Within r²SCAN, the CSi₃ (11-20) surface in P3m1 (slab thickness = 6.8 Å) is found to have a surface energy per unit area of 0.93 J/m^2.
Within PET-OMAD-S (machine-learned potential), the TaNb₂P₃ (010) surface in Cc (slab thickness = 21.1 Å) is found to have a surface energy per unit area of 2.49 J/m^2.
The (11-20) surface of Co2Pd in P-3m1 (5.1 Å film) was studied in LDA, where its surface energy per unit area equals 2.46 J/m^2.
the HfTiO₄ (100) surface in C2 (slab thickness = 9.7 Å) was studied in CHGNet 0.3.0 (machine-learned potential), where its surface energy per unit area equals 0.84 J/m^2.
Within PET-MAD-S 1.6 (machine-learned potential), the Ge₂BiSbTe₅ (010) surface in Cm (slab thickness = 9.1 Å) is found to have a surface energy per unit area of 0.22 J/m^2.
Within PET-OMat-S (machine-learned potential), the NiPd (11-20) surface in R-3m (slab thickness = 8.1 Å) is found to have a surface energy per unit area of 1.74 J/m^2.
Within PBE, the HfZrSi₂ (010) surface in Pmc2₁ (slab thickness = 15.9 Å) is found to have a surface energy per unit area of 2.27 J/m^2.
Within revPBE+D3(BJ), the chalcopyrite MgSiAs₂ (110) surface (slab thickness = 4.2 Å) (remark: doubtful: it includes the strain energy of another functional's geometry) is found to have a surface energy per unit area of 0.88 J/m^2.
Within LDA, the Zr₃Si (110) surface in P4₂/n (slab thickness = 7.7 Å) (remark: doubtful: it includes the strain energy of another functional's geometry) is found to have a surface energy per unit area of 1.95 J/m^2.
Within r²SCAN, the LiSr₂Ge₃ (010) surface in Pnnm (slab thickness = 17.6 Å) (remark: doubtful: it includes the strain energy of another functional's geometry) is found to have a surface energy per unit area of 0.40 J/m^2.
the Ir₃Rh (010) surface in C2/m (slab thickness = 5.4 Å) was studied in LDA (remark: doubtful: it includes the strain energy of another functional's geometry), where its surface energy per unit area equals 3.93 J/m^2.
Within PBE, the FeMoAs₂ (100) surface in Pmn2₁ (slab thickness = 6.7 Å) is found to have a surface energy per unit area of 1.40 J/m^2.